Calculated properties

ZrO₂:Mg (3.12 cat%) in the monoclinic P21/c phase with compensating V_O on 1.56% of sites, zero external stress, random alloy modelled by one Zr₃₁MgO₆₃ SQS / DFT (LDA) (remark: not checked against measurements) / shortest lattice parameter of the pseudocubic cell: 5.093 angstrom / intermediate-length cell edge in the pseudocubic setting: 5.164 angstrom / largest pseudocubic lattice parameter: 5.248 angstrom
Lu-doped Pbcn Hf₀.₅Zr₀.₅O₂ (6.25 cat.% Lu) with compensating O vacancies on 1.56% of O sites, zero external stress, random alloy modelled by one Hf₁₅Zr₁₅Lu₂O₆₃ SQS / r2SCAN+rVV10 (remark: not checked against measurements) / shortest lattice parameter of the pseudocubic cell: 4.996 angstrom / intermediate-length cell edge in the pseudocubic setting: 5.203 angstrom / largest pseudocubic lattice parameter: 5.637 angstrom
HfO₂:Sr (3.12 cat%) in the monoclinic P21/c phase with compensating V_O on 1.56% of sites, +2% biaxial strain relative to the polar phase's (001) plane, lowest-energy orientation for this phase, one Hf₃₁SrO₆₃ SQS cell / r2SCAN+rVV10 (remark: not checked against measurements) / shortest lattice parameter of the pseudocubic cell: 5.123 angstrom / intermediate-length cell edge in the pseudocubic setting: 5.128 angstrom / largest pseudocubic lattice parameter: 5.348 angstrom
polar orthorhombic (Pca21) ZrO2 with Al on 6.25% of the cation sites and compensating vacancies on 1.56% of the O sites, clamped to the polar phase's (001) plane at +3% biaxial strain, in its own lowest orientation, one quasi-random Zr30Al2O63 cell / r2SCAN+rVV10 (remark: not checked against measurements) / shortest lattice parameter of the pseudocubic cell: 4.953 angstrom / intermediate-length cell edge in the pseudocubic setting: 5.195 angstrom / largest pseudocubic lattice parameter: 5.414 angstrom
charge-compensated Y-doped tetragonal ZrO₂ (P42/nmc) with Y on 6.25% of cation sites and vacancies on 1.56% of O sites, +2% biaxial strain relative to the polar phase's (111) plane, lowest-energy orientation for this phase, one Zr₃₀Y₂O₆₃ SQS cell / DFT-PBEsol (remark: not checked against measurements; the tetragonal cell is distorted, and is tetragonal only on average) / shortest lattice parameter of the pseudocubic cell: 5.114 angstrom / intermediate-length cell edge in the pseudocubic setting: 5.132 angstrom / largest pseudocubic lattice parameter: 5.222 angstrom
Hf₀.₅Zr₀.₅O₂:Al (6.25 cat%) in the monoclinic P21/c phase with compensating V_O on 1.56% of sites, +2% biaxial strain relative to the polar phase's (001) plane, lowest-energy orientation for this phase, one Hf₁₅Zr₁₅Al₂O₆₃ SQS cell / DFT (r2SCAN) (remark: not checked against measurements) / shortest lattice parameter of the pseudocubic cell: 5.131 angstrom / intermediate-length cell edge in the pseudocubic setting: 5.132 angstrom / largest pseudocubic lattice parameter: 5.366 angstrom
Mg:Hf₀.₅Zr₀.₅O₂ in the antipolar Pbca phase, 3.12 cation% Mg, with compensating V_O on 1.56% of O sites, -2% biaxial strain relative to the polar phase's (001) plane, lowest-energy orientation for this phase, one Zr₁₆Hf₁₅MgO₆₃ SQS cell / r2SCAN+rVV10 (remark: not checked against measurements) / shortest lattice parameter of the pseudocubic cell: 4.937 angstrom / intermediate-length cell edge in the pseudocubic setting: 5.137 angstrom / largest pseudocubic lattice parameter: 5.244 angstrom
monoclinic Hf₀.₇₅Zr₀.₂₅O₂ (P21/c) with uncompensated O vacancies on 6.25% of O sites, zero external stress, random alloy modelled by one Hf₂₄Zr₈O₆₀ SQS / DFT (LDA) (remark: not checked against measurements) / shortest lattice parameter of the pseudocubic cell: 5.035 angstrom / intermediate-length cell edge in the pseudocubic setting: 5.159 angstrom / largest pseudocubic lattice parameter: 5.174 angstrom